According to HSE06 on r2SCAN geometries, an O atom (bonded to 1 In and 3 Zn at 2.01 to 2.19 Å) in non-crystalline InGaZnO4 formed by cooling at 270 kelvin per picosecond (melt-quench model no. 5, without defects) (remark: such values missed their lab check; a learned potential made the glass) has a quadrupole coupling C_Q of ¹⁷O of -2.14 MHz.